{"compound": "Co₄Al₃Ge (cobalt aluminum germanide)", "space_group": "Pmmm, orthorhombic", "method": "LDA", "average DOS within approximately ±0.4 eV of the Fermi level [states/eV per atom]": 0.682, "largest single-site spin moment (m_max) [μ_B]": 0.000}